DFT results

At the GGA-PBEsol level, a lone Ru adatom at an A step (square microfacet) of Ru(0001), with In at every third step-edge site (remark: the adatom is metastable, as it's lower once it enters or rearranges the surface; the added element's arrangement is assumed) shows a first-neighbor distance to Ru at the foot of the step of 2.45 angstrom, a QTAIM charge at the foot of the step of -0.03 e and an unsigned Hirshfeld atomic spin moment at the foot of the step of 0.00 μB.